Q: What does r²SCAN with HSE06 band edges give for a vacant Sn site in monoclinic Hf₃O₈Sn in P2?
A: The unpaired electrons (charge -3) is 1 and the unpaired electrons (charge -4) is 0.00.

Q: What does r²SCAN with HSE06 band edges give for a substitutional C impurity at the O site in orthorhombic Al₄BaO₇ in Pmn2₁ (4b site (0.22, 0.86, 0.33))?
A: The unpaired electrons (charge +4) is 0.00, the unpaired electrons (charge +3) is 1, the unpaired electrons (charge +2) is 0.00, the unpaired electrons (charge +1) is 1, the unpaired electrons (charge 0) is 0.00 and the unpaired electrons (charge -1) is 1.

Task: estimate the r²SCAN with HSE06 band edges result for a substitutional Ce impurity at the Hf site in monoclinic Hf₃N₂O₃ in Cm (2a position with (x, y, z) = (0.06, 0, 0.69)).
Answer: unpaired electrons (charge -4) 2

Q: What does r²SCAN with HSE06 band edges give for a vacant O site in orthorhombic Ba₂In₂O₅ (on the 8c site with fractional coordinates (0.01, 0.75, 0.25)) (remark: further charges may be stable)?
A: The unpaired electrons (charge +2) is 0.00 and the unpaired electrons (charge +1) is 1.